HSE06 gives a sheet of ZnCl₂ a computed smallest direct gap of 6.302 eV.

HSE06@PBE predicts that 1T-HfS₂ (P3̄m1, No. 164) (+1.5% isotropic strain within the (0001) plane) has a computed smallest direct gap of 2.833 eV.

PBE0 predicts that Al₃PAs₂ (P3m1, No. 156) (+1% isotropic strain within the (0001) plane) has a computed smallest direct gap of 3.534 eV.

PBE gives a sheet of GeBi₂Te₄ (isotropic in-plane strain of -0.5%) a computed smallest direct gap of 0.702 eV.